Computed values

LAK on r²SCAN geometries predicts that an In atom (bonded to 5 O; 3.74 Å from the defect) at interstitial H (charge -1; as a hydroxyl; nearest metals Ga at 2.4 Å, Ga at 2.5 Å, Zn at 2.5 Å, Zn at 2.7 Å and In at 2.9 Å) in low-density a-InGaZnO4 model with ρ = 5.53 g·cm⁻³ (remark: such values missed their lab check, which had only other elements; a learned potential made the glass; metals trap two of the electrons, and in HSE06 such forms are almost never as stable as charge +1; includes a lasting rearrangement of the glass) has a QCC C_Q for In-115 of -162 MHz.